Simulation summary

With DFT (r2SCAN), we obtain for orthorhombic ScFeP (Pnma) a net spin moment of 0.7 μ_B/atom. With HSE06+D3, we obtain for hexagonal lutetium iodide (P63/mmc) a calculated E_g (direct) of 2.55 eV, a density ρ of 5.28 g cm⁻³ and an energy relative to the most stable decomposition products of 140 meV/atom. As measured, LuI3 (R-3) has a band gap of 4.2 eV and a density of 5.68 g/cm³. With DFT (PBE), we obtain for triclinic Cs2Li2GeO4 (P-1) a net spin moment of 0.0 μ_B/atom. Calculations on hexagonal Lu5MoBi3 (P63/mcm) with DFT (r2SCAN) yield a net spin moment of 0.1 μ_B/atom. Calculations on LiHfPtIn (F-43m) with hybrid DFT (HSE06) yield a calculated E_g (direct) of 2.29 eV. Calculations on tetragonal Na3B3OBr (I4/mmm) with r2SCAN+rVV10 yield an average volume per atom of 15 Å3/atom. With DFT (PBE), we obtain for cubic LuIrTe (F-43m) an average volume per atom of 23 Å3/atom. With DFT (r2SCAN), we obtain for hexagonal MgAuIn (P-62m) a net spin moment of 0.0 μ_B/atom. Calculations on monoclinic V2O4F (C2/c) with DFT (r2SCAN) yield an E_form of -2.6 eV per atom. Calculations on orthorhombic LiCu3Be2 (C2221) (NM calculation) with DFT (r2SCAN) yield a calculated electronic band gap of 0.0 eV. Calculations on LiCrVO3 (C2) with PBE+U yield an E_form of -2.3 eV per atom. Calculations on tetragonal LaMnNiSi2 (I-4m2) with DFT (r2SCAN) yield a density ρ of 5.92 g cm⁻³, an energy relative to the most stable decomposition products of 12 meV/atom, an E_coh per atom of 4.92 eV per atom and a D(E_F) of 0.37 per eV per atom. Calculations on hexagonal HoHg2 (P-62m) with DFT (PBEsol) yield a density ρ of 13.81 g cm⁻³ and a D(E_F) of 0.30 per eV per atom. With r2SCAN+rVV10, we obtain for Cd2Mn3S5 (R3m) a maximum atomic magnetic moment μ_max of 4.16 μ_B, a saturation magnetisation μ_0M_s of 0.00 T and an energy by which FM order is favored over the best competing order of -145.3 meV per magnetic atom. Calculations on ZnBe2MoN4 (Pmn21) with r2SCAN+rVV10 yield an E_form of -0.7 eV per atom. Calculations on KHg3 (P63/mmc) with DFT (r2SCAN) yield a density ρ of 8.89 g cm⁻³, an energy relative to the most stable decomposition products of 14 meV/atom, an E_coh per atom of 0.81 eV per atom and a D(E_F) of 0.44 per eV per atom.